BeCd₃Se₂Te₂ (Cmm2) by GGA-PBEsol -> hole effective mass (harmonic mean over directions) 0.548 m₀, Hill shear modulus 18.90 GPa, isotropic Young's modulus in the Voigt–Reuss–Hill (VRH) scheme 50.41 GPa, Hill-averaged Poisson ratio 0.334, speed of sound (longitudinal, polycrystalline) 3.649 km/s
Si₆CSn₂Ge₃ (C2) by HSE -> electron band mass 0.16 m₀